Computed values

r²SCAN gives PdRh₂Si₃ in P2₁/c, no. 14 a magnetic moment of 0.00 μB per atom.
r²SCAN+rVV10 predicts that Bi₃InZn₃ in P3m1, no. 156 has a magnetic moment of 0.00 μB per atom.